Computed values

At the r2SCAN level, PbSrBa<sub>2</sub>Te<sub>4</sub> [#10] shows an average distance from Te to its 6 nearest neighbors of 3.425 angstrom.